At the CCSD(T)//PBE0-D3(BJ) level, the gas-phase reaction GeMe3(NHiPr) → GeMe3(NH2) + propene (remark: not checked against measurements) shows a ΔH‡ (298 K), one step of 269.2 kJ/mol.
According to PW6B95-D3(BJ)//ωB97X-D3(BJ), the reaction of AlF₃ with HCl to form AlClF₂ and HF in the gas phase (remark: the same calculation in ωB97M-V missed its lab check on activation energies; the saddle lies below the separated products) has an enthalpy of activation at 298 K (singlet pathway, from separated reactants) of -25.0 kJ/mol.
At the r2SCAN-D4//PBE0-D3(BJ) level, the gas-phase reaction Ru(MeCp)(dmpd) + NH3 → Ru(MeCp)(NH2) + Hdmpd (dmpd: 2,4-dimethylpentadienyl) (remark: not checked against measurements; the saddle lies below the separated products; the barrier from the reactants' complex may be much higher) shows a ΔH‡ (298 K), one step, relative to separated reactants of 66.9 kJ/mol.
According to ωB97M(2)//PBE0-D3(BJ), the gas-phase reaction InH2(OiPr) → InH2(OH) + propene (remark: not checked against measurements) has a ΔH‡ (298 K), one step of 253.3 kJ/mol.
According to PBE0-D3(BJ), the gas-phase reaction SiH2(NMe2)2 + NH3 → SiH2(NH2)(NMe2) + HNMe2 (remark: not checked against measurements; the barrier from the reactants' complex may be much higher) has a ΔH‡ (298 K), one step, relative to separated reactants of 90.9 kJ/mol and a ΔS^‡ of the elementary step at 298 K and 1 bar, vs. separated reactants of -169 J/(mol K).
According to CCSD(T)//PBE0-D3(BJ), the gas-phase reaction Zn(dmap)2 + H2O → Zn(OH)(dmap) + Hdmap (dmap: 1-dimethylamino-2-propoxo) (remark: not checked against measurements; the saddle lies below the separated products; the reactants first form a complex; the barrier from the reactants' complex may be much higher) has a ΔH‡ (298 K), one step, relative to separated reactants of -32.8 kJ/mol.
According to CCSD(T)//PBE0-D3(BJ), the gas-phase reaction Ta(NtBu)(NMe2)3 + HF → Ta(NtBu)F(NMe2)2 + HNMe2 (remark: not checked against measurements; the reactants first form a complex; the barrier from the reactants' complex may be much higher) has a ΔH‡ (298 K), one step, relative to separated reactants of -27.8 kJ/mol.
According to PBE0-D3(BJ)//ωB97X-D3(BJ), the gas-phase reaction Hf(CH3)2Cp2 + HOSiH2OSiH2OH → Hf(OSiH2OSiH2OH)(CH3)Cp2 + CH4 (second reactant: a molecular model of a pair of neighbouring silanols; surface modeled: silica) (remark: not checked against measurements; a proton relay through the neighboring OH wasn't searched, and can be far lower) has an enthalpy of activation at 298 K (singlet pathway, from separated reactants) of -4.3 kJ/mol.
According to r2SCAN-D4//ωB97X-D3(BJ), the vapor-phase conversion of TaCl₅ to Ta(CH₃N(CH₃)NH)Cl₄ by protonolysis with (CH₃)₂NNH₂ (byproduct HCl) (remark: the same calculation in ωB97M-V missed its lab check on activation energies) has an enthalpy of activation at 298 K (singlet pathway, from separated reactants) of -14.5 kJ/mol.
According to CCSD(T)//PBE0-D3(BJ), the gas-phase reaction SiPh(OMe)3 + HF → SiF(OMe)3 + C6H6 (remark: not checked against measurements; the barrier from the reactants' complex may be much higher) has a ΔH‡ (298 K), one step, relative to separated reactants of 127.8 kJ/mol.
According to r2SCAN-D4//PBE0-D3(BJ), the gas-phase reaction HfCl3(NiPr2) → HfHCl3 + iPrN=CMe2 (remark: not checked against measurements; the saddle lies below the separated products) has a ΔH‡ (298 K), one step of 164.4 kJ/mol.
According to ωB97M-V//ωB97X-D3(BJ), the gas-phase reaction Ru(chd)(CO)2 + SiH3OH → RuH(OSiH3)(chd)(CO)2 (second reactant: a molecular model of a lone silanol, in its smallest model; surface modeled: silica; chd: 1,3-cyclohexadiene) (remark: not checked against measurements) has an enthalpy of activation at 298 K (singlet pathway, from separated reactants) of 71.7 kJ/mol.
At the PBE0-D3(BJ) level, the gas-phase reaction AsH2(OEt) → AsH + EtOH (remark: not checked against measurements; the products need a change of spin) shows a ΔH‡ (298 K), one step of 205.5 kJ/mol and a STS − S_reactants at 298 K and 1 bar, single step of 7 J/(mol K).
At the r2SCAN-D4//PBE0-D3(BJ) level, the gas-phase reaction Al(nPr)3 → AlH(nPr)2 + propene (remark: the same calculation in ωB97M-V missed its lab check; the saddle lies below the separated products) shows a ΔH‡ (298 K), one step of 97.9 kJ/mol.
According to r2SCAN-D4//ωB97X-D3(BJ) (ωB97X-V for some structures), the gas-phase oxidative addition Ru(PhEt) + CH3OH → RuH(CH3O)(PhEt) (PhEt: ethylbenzene) (remark: the same calculation in ωB97M-V missed its lab check on activation energies) has an enthalpy of activation at 298 K (singlet pathway, from separated reactants) of -36.4 kJ/mol.
According to ωB97M-V//ωB97X-D3(BJ), the reaction of Rh(CH₂CHCH₂)₃ with HCl to form Rh(CH₂CHCH₂)₂Cl and CH₃CHCH₂ in the gas phase (remark: this method missed its lab check on activation energies) has an enthalpy of activation at 298 K (singlet pathway, from separated reactants) of 41.3 kJ/mol.
At the PW6B95-D3(BJ)//ωB97X-D3(BJ) level, the oxidative addition reaction Ru(dmbd)(CO)₂ + CH₃CH₂I → Ru(C₂H₅)(dmbd)I(CO)₂ in the gas phase (dmbd: 2,3-dimethylbutadiene) (remark: the same calculation in ωB97M-V missed its lab check on activation energies; backside and radical paths weren't searched) shows an enthalpy of activation at 298 K (singlet pathway, from separated reactants) of 43.3 kJ/mol.
According to ωB97M-V//PBE0-D3(BJ), the gas-phase reaction Ge(OtBu)4 + NH3 → Ge(NH2)(OtBu)3 + tBuOH (remark: not checked against measurements; the barrier from the reactants' complex may be much higher) has a ΔH‡ (298 K), one step, relative to separated reactants of 111.3 kJ/mol, a one-step Gibbs free energy barrier at 298 K and 1 bar relative to the separated reactants of 158 kJ/mol, a one-step Gibbs free energy barrier at 500 K and 1 bar relative to the separated reactants of 189 kJ/mol and a one-step Gibbs free energy barrier at 700 K and 1 bar relative to the separated reactants of 219 kJ/mol.
At the PBE0-D3(BJ)//ωB97X-D3(BJ) level, the insertion channel of the gas-phase SiHCl + SiH(CH₃)₃ reaction leading to CH₃Si(CH₃)₂SiH₂Cl (remark: the same calculation in ωB97M-V missed its lab check on activation energies) shows an enthalpy of activation at 298 K (singlet pathway, from separated reactants) of -40.3 kJ/mol.
At the r2SCAN-D4//PBE0-D3(BJ) level, the gas-phase reaction Sn(dmamp)2 + H2O → Sn(OH)(dmamp) + Hdmamp (dmamp: 1-dimethylamino-2-methyl-2-propoxo) (remark: not checked against measurements; the saddle lies below the separated products; the barrier from the reactants' complex may be much higher) shows a ΔH‡ (298 K), one step, relative to separated reactants of 24.9 kJ/mol.
According to optB88-vdW//PBE0-D3(BJ), the gas-phase reaction AlH(CH3)Cl → Al(CH3) + HCl (remark: the same calculation in ωB97M-V missed its lab check on main-group barriers; the saddle lies below the separated products) has an enthalpy of activation at 298 K for a single step of 257.9 kJ/mol.
At the ωB97M-V//PBE0-D3(BJ) level, the gas-phase reaction W(OEt)6 → WH(OEt)5 + MeCHO (remark: not checked against measurements) shows a ΔH‡ (298 K), one step of 222.1 kJ/mol, a ΔG^‡ for one step at 298 K, 1 bar of 226 kJ/mol, a ΔG^‡ for one step at 500 K, 1 bar of 228 kJ/mol and a ΔG^‡ for one step at 700 K, 1 bar of 229 kJ/mol.
According to ωB97M-V//ωB97X-D3(BJ), the gas-phase oxygen transfer MoO2F2 + CO → MoOF2 + CO2 (remark: this method missed its lab check on activation energies) has a H(TS) − H(separated reactants) at 298 K on the triplet (S = 1) surface of 280.3 kJ/mol.
According to CCSD(T)//ωB97X-D3(BJ), the gas-phase silylation ScCl3 + Si2H6 → Sc(SiH3)Cl2 + SiH3Cl (remark: not checked against measurements; the saddle lies below the separated products; its basis overbinds saddles with such heavy atoms, so the barrier is probably too low) has an enthalpy of activation at 298 K (singlet pathway, from separated reactants) of 96.4 kJ/mol.